Computed values

1. rhombohedral HgMg<sub>3</sub>S<sub>3</sub>Te (No. 160): PBEsol (remark: doubtful: the gap is so narrow that the bands may be inverted) m<sub>e</sub>* 0.09 m0
2. tetragonal CsK<sub>2</sub>AgO<sub>2</sub> (No. 139): HSE06 m<sub>e</sub>* 0.80 m0
3. monoclinic Na<sub>2</sub>Li<sub>3</sub>InO<sub>4</sub> (No. 5): GAM m<sub>e</sub>* 0.44 m0
4. NaSr2AcTeSe3 (Pm): r²SCAN m<sub>e</sub>* 0.46 m0